First-principles data

We ran r²SCAN on zinc fluoride (I4/m, #87) and found that its calculated density is 4.03 g cm⁻³, its signed distance to the hull of all other phases (positive above) is 51 meV/atom and its E_coh is 3.62 eV/atom. When ZnF2 (P42/mnm) is measured, the cohesive energy is 3.539 eV per atom (experimental atomization energy per formula unit). When ZnF2 (tetragonal, P42/mnm) is measured, the density is 4.9 g/cm³. When TlAgS (Pnma) is calculated with r²SCAN, the calculated density is 7.84 g cm⁻³, the signed distance to the hull of all other phases (positive above) is 12 meV/atom and the E_coh is 2.92 eV/atom. When Mg2HgSb2 (P3m1, #156) is calculated with r2SCAN+rVV10, the calculated density is 6.30 g cm⁻³, the signed distance to the hull of all other phases (positive above) is 68 meV/atom, the E_coh is 2.25 eV/atom and the density of states at the Fermi level is 0.17 per eV per atom. When Li4CdSb2 (Pmn2_1, #31) is calculated with r2SCAN+rVV10, the calculated density is 4.47 g cm⁻³ and the E_coh is 2.53 eV/atom. We ran r2SCAN+D4 on Hf2NbHS6 (R3m, #160) and found that its calculated density is 5.46 g cm⁻³ and its signed distance to the hull of all other phases (positive above) is 50 meV/atom. We ran r2SCAN+rVV10 on Ac2SnTe4Se3 (Ama2) and found that its calculated density is 7.12 g cm⁻³, its signed distance to the hull of all other phases (positive above) is 6 meV/atom, its E_coh is 4.19 eV/atom and its density of states at the Fermi level is 0.16 per eV per atom. We ran r2SCAN+rVV10 on ThScInSn5 (P4/mmm, #123) (NSP calculation) and found that its calculated density is 8.17 g cm⁻³, its E_coh is 4.18 eV/atom and its density of states at the Fermi level is 0.585 per eV per atom. We ran r²SCAN on Cs3TlF6 (Fm-3m, #225) and found that its calculated density is 4.94 g cm⁻³, its signed distance to the hull of all other phases (positive above) is 28 meV/atom and its E_coh is 3.56 eV/atom. We ran r²SCAN on LiBiS2 (Pnma, #62) and found that its calculated density is 4.90 g cm⁻³, its signed distance to the hull of all other phases (positive above) is 12 meV/atom and its E_coh is 3.28 eV/atom. We ran r²SCAN on Heusler Ni2ZrIn (Fm-3m, #225) and found that its calculated density is 8.72 g cm⁻³, its signed distance to the hull of all other phases (positive above) is 1 meV/atom, its E_coh is 4.79 eV/atom and its density of states at the Fermi level is 0.80 per eV per atom. We ran r2SCAN+rVV10 on Li2SnF4 (Immm, #71) and found that its calculated density is 3.80 g cm⁻³ and its E_coh is 4.25 eV/atom. We ran optB86b-vdW on CsHgSb (P4/nmm, #129) and found that its calculated density is 6.82 g cm⁻³, its signed distance to the hull of all other phases (positive above) is 61 meV/atom and its density of states at the Fermi level is 0.33 per eV per atom. We ran r²SCAN on Li2BePCl (P4/nmm) and found that its calculated density is 2.03 g cm⁻³, its signed distance to the hull of all other phases (positive above) is 16 meV/atom and its E_coh is 3.54 eV/atom. When LaTcRh2Si2 (Cmmm, #65) is calculated with r²SCAN, the calculated density is 8.21 g cm⁻³, the E_coh is 5.93 eV/atom and the density of states at the Fermi level is 0.501 per eV per atom. We ran r²SCAN on Ta7Ga (P4/mmm, #123) and found that its calculated density is 15.80 g cm⁻³, its E_coh is 7.42 eV/atom and its density of states at the Fermi level is 0.823 per eV per atom. We ran r²SCAN on B3AsSe3S3 (Pa-3, #205) and found that its calculated density is 2.67 g cm⁻³, its signed distance to the hull of all other phases (positive above) is -18 meV/atom and its E_coh is 4.14 eV/atom. When ReAl4 (Im-3m, #229) is calculated with r²SCAN, the calculated density is 5.03 g cm⁻³, the signed distance to the hull of all other phases (positive above) is 187 meV/atom, the E_coh is 4.50 eV/atom and the density of states at the Fermi level is 0.43 per eV per atom. In experiments on ReAl4 (phase not stated), the density is 6.485 g/cm³ (X-ray). We ran vdW-DF-cx on BiClF2 (R3m, #160) and found that its calculated density is 6.45 g cm⁻³ and its signed distance to the hull of all other phases (positive above) is 46 meV/atom. We ran r²SCAN on vanadium pentoxide (P4, #75) (NSP calculation) and found that its calculated density is 3.37 g cm⁻³ and its E_coh is 5.82 eV/atom. In the lab, V2O5 (Pmmn) shows a density of 3.4 g/cm³ (given as relative density). In the lab, V2O5 (orthorhombic, Pmmn) shows a cohesive energy of 3802 kJ/mol (atomization energy at 0 K). We ran r²SCAN on CaZnNI (Pnma, #62) and found that its calculated density is 4.07 g cm⁻³, its signed distance to the hull of all other phases (positive above) is 63 meV/atom and its E_coh is 3.38 eV/atom. When TiNb2ON4 (Cmc2_1, #36) is calculated with r²SCAN, the calculated density is 5.12 g cm⁻³ and the E_coh is 6.51 eV/atom. We ran r2SCAN+rVV10 on Sr3Zn3Sb4 (I-43d) and found that its calculated density is 5.98 g cm⁻³, its signed distance to the hull of all other phases (positive above) is 50 meV/atom and its E_coh is 2.96 eV/atom. When Na2Be(N3)N (Aea2, #41) is calculated with r²SCAN, the calculated density is 2.20 g cm⁻³, the signed distance to the hull of all other phases (positive above) is 55 meV/atom and the E_coh is 3.93 eV/atom. We ran r2SCAN+rVV10 on Li2BeSe2 (Ibam) and found that its calculated density is 3.28 g cm⁻³, its signed distance to the hull of all other phases (positive above) is 86 meV/atom and its E_coh is 3.65 eV/atom.